Computed values

## NbHfO4 (space group Cmmm)
r²SCAN results
electron DOS effective mass: 1.5 m_0
CB effective density of states at room temperature: 4.5e+19 per cm³
energy offset of the next same-spin conduction band: 0.13 eV
hole effective mass: 1.8 m_0
hole density-of-states effective mass: 4.7 m_0
hole effective density of states (Nv) at room temperature: 2.6e+20 per cm³

## Rb2TlIrO4 (space group I-4m2)
r²SCAN results
hole effective density of states (Nv) at room temperature: 1.8e+20 per cm³
separation of the two highest valence bands in the VBM spin channel: 0.03 eV
energy distance to the opposite-spin VBM: 1.03 eV

## NaScNbP3O12 (space group R3c)
r2SCAN shifted to the HSE06 gap results
direct-transition absorption onset at α = 1 × 10⁴ cm⁻¹: 4.34 eV
theoretical blueshift of the absorption onset from the bandgap: 0.16 eV
direct-transition absorption onset at α = 10 × 10⁴ cm⁻¹: 4.56 eV
optical absorption coefficient for vertical transitions at a wavelength of 589 nm: 0.00 per μm
ideal solar conversion efficiency of a 0.5 micron thick PV cell without phonon-assisted absorption: 0.0 %

## Ga3Pd12Mg (space group P4/mmm)
r²SCAN results
ρλ product along the least favorable axis: 13.2 ×10⁻¹⁶ Ω m²

## orthorhombic TiSm2O5
r²SCAN results
44 component of the elastic stiffness tensor in Voigt notation: 89.0 GPa
55 component of the elastic stiffness tensor in Voigt notation: 58.1 GPa
66 component of the elastic stiffness tensor in Voigt notation: 71.9 GPa

## iridium(III) bromide (space group P-31m)
r2SCAN+rVV10 results
in-plane (ab) electron effective mass: 1.9 m_0
electron effective mass me* along the c direction: 0.91 m_0

## Li3MnVP3O12 (space group P-1)
r2SCAN+U results
magnitude of the V quadrupole coupling constant: 9.51 MHz
highest V NQR frequency: 2.03 MHz

## BaSrPd4Ge2 (space group P-6m2)
r²SCAN results
Ba 5d partial density of states at the Fermi level per eV per Ba atom: 0.46
Sr 4d partial density of states at the Fermi level per eV per Sr atom: 0.32
Pd 4d partial density of states at the Fermi level per eV per Pd atom: 0.29
Ge 4s partial density of states at the Fermi level per eV per Ge atom: 0.039
Ge 4p partial density of states at the Fermi level per eV per Ge atom: 0.70

## C17H20F2N4O3S (space group P1)
r2SCAN+rVV10 results
⟨q_Bader⟩(C): 0.25 e
⟨q_Bader⟩(H): 0.09 e
⟨q_Bader⟩(O): -1.29 e
⟨q_Bader⟩(N): -0.97 e
⟨q_Bader⟩(S): 3.13 e
⟨q_Bader⟩(F): -0.70 e

## HoCrB4 (space group Pbam)
r²SCAN results
remark: 4f moments left out
logarithmic derivative of the magnetic moment with respect to volume: 2.15
bulk modulus: 207 GPa

## Sn6P2Se3S (space group C2/m)
r2SCAN+rVV10 results
11 component of the elastic stiffness tensor in Voigt notation: 125 GPa
12 component of the elastic stiffness tensor in Voigt notation: 24.9 GPa
13 component of the elastic stiffness tensor in Voigt notation: 31.7 GPa
22 component of the elastic stiffness tensor in Voigt notation: 106 GPa
23 component of the elastic stiffness tensor in Voigt notation: 65.3 GPa
33 component of the elastic stiffness tensor in Voigt notation: 101 GPa

## Ga6CuRh5 (space group Immm)
r²SCAN results
remark: metallic, and in good metals electrons carry most of the heat
B/G ratio: 4.64
longitudinal elastic wave velocity (vl): 4.91 km/s
speed of sound (transverse waves): 2.01 km/s
average sound velocity: 2.27 km/s
θ_Debye: 284 K
κL,min: 0.88 W/(m K)